Simulation summary

Q: What does r2SCAN meta-GGA give for Pd2ZnSi (12-1) (P21, #4)?
A: The surface energy is 1.30 J/m².

Q: What does r2SCAN+rVV10 give for KBaPdTaO6 (110) (Pnnm, #58) (remark: may be polar)?
A: The surface energy is 1.65 J/m².

Q: What does r2SCAN meta-GGA give for YHf2Re6 (130) (Cmcm, #63)?
A: The surface energy is 2.70 J/m².

Q: What does r2SCAN meta-GGA give for orthorhombic sodium metatantalate (100) (Pnma, #62)?
A: The surface energy is 1.32 J/m².

Task: estimate the r2SCAN meta-GGA result for Ti3BN (10-2) (P21/m, #11).
Answer: surface energy 2.59 J/m²

Q: What does r2SCAN+rVV10 give for Al17O21N3 (310) (Cm, #8)?
A: The surface energy is 1.80 J/m².

Task: estimate the r2SCAN meta-GGA result for the (0001) surface of Li4Zr4O3 (R-3m).
Answer: surface energy 0.51 J/m²

Q: What does r2SCAN+rVV10 give for Rh5Bi8 (10-1) (P-1, #2)?
A: The surface energy is 0.71 J/m².

Task: estimate the r2SCAN meta-GGA result for Ba5Tl3O (001) (P4/nmm, #129).
Answer: surface energy 0.24 J/m²

Task: estimate the r2SCAN+rVV10 result for ordered TaPtIn0.75Ga0.25 (110) (P-43m, #215).
Answer: surface energy 2.39 J/m²

Task: estimate the r2SCAN meta-GGA result for the (100) surface of La2Ir2O7 (Cmc21).
Answer: surface energy 1.09 J/m²

Q: What does r2SCAN meta-GGA give for La4MgNi (331) (F-43m, #216) (no spin)?
A: The surface energy is 0.87 J/m².

Q: What does r2SCAN meta-GGA give for ErScNi (001) (Pm, #6) (no spin)?
A: The surface energy is 1.17 J/m².

Q: What does r2SCAN meta-GGA give for CaZr2O2 (01-18) (R-3m, #166)?
A: The surface energy is 1.44 J/m².

Q: What does r2SCAN+rVV10 give for Cs4Zr9N12 (001) (P-1, #2)?
A: The surface energy is 0.07 J/m².

Task: estimate the r2SCAN meta-GGA result for MnGa3Nb11MoO36 (001) (P1, #1).
Answer: surface energy 0.56 J/m²

Task: estimate the r2SCAN meta-GGA result for the (110) surface of D022 TaNi3 (I4/mmm) (no spin).
Answer: surface energy 2.95 J/m²

Q: What does r2SCAN+U+rVV10 give for the (401) surface of Cu5Ga5O10N2 (P2/m) (remark: may be polar)?
A: The surface energy is 1.21 J/m².

Task: estimate the r2SCAN meta-GGA result for KSr7Ir4Ta4O24 (111) (P-4, #81).
Answer: surface energy 1.60 J/m²

Q: What does r2SCAN meta-GGA give for TaNiPt (001) (I4mm, #107) (no spin)?
A: The surface energy is 2.58 J/m².

Task: estimate the r2SCAN+rVV10 result for the (101) surface of SrAgCuSiSe4 (I-4) (remark: perhaps lowered by a distortion).
Answer: surface energy 0.55 J/m²

Q: What does r2SCAN meta-GGA give for ordered Mg0.5Zn0.5Sn0.5Ge0.5N2 (010) (Pc, #7) (another cut)?
A: The surface energy is 1.77 J/m².

Task: estimate the r2SCAN meta-GGA result for the (001) surface of Mn3Ga (I4/mmm).
Answer: surface energy 1.65 J/m²

Q: What does r2SCAN meta-GGA give for Gd2V2O2Se3 (10-14) (R-3m, #166)?
A: The surface energy is 0.88 J/m².